Computed values

* orthorhombic MnCoSi (Pnma), (100) surface, 5.7 Å film: PBE magnetic moment 1.36 μB/atom
* (010)-oriented MgZnO₂ surface (C2/m), 4.5 Å film: HSE06 (remark: doubtful: the step to a band edge, which was taken from another method's bands, may not hold here) electron affinity 3.55 eV
* Hf₂Zr₂P₄ICl₃, 2D slab: MACE-MPA-0+D3(BJ) (machine-learned potential) energy of mixing from HfZrP2Cl2 and HfZrP2I2 as such sheets 7.660 meV/atom
* Cd₃SeTe₂ (C2), neutral selenium-on-tellurium antisite defect (Se_{Te}), 24-atom cell: PBE (remark: doubtful: the average over energy may be far from the value at the Fermi level itself, and can even change the other way) density of states within about 0.4 eV of the Fermi level 0.014 states/eV per atom